Simulation summary

r²SCAN+rVV10 run on near-interface hydrogen interstitial in a-HfO2/ML-MoS2, 0.5 Å from interface 2 in a-HfO2, bonded to 1 O for q = +1 and to 1 Hf for q = -1 (remark: one site in one model; one charge is only metastable; the same calculation in HSE06 missed its lab check) finished: energy separation from the monolayer MoS2 VBM up to the (+1/-1) transition level = 2.63 eV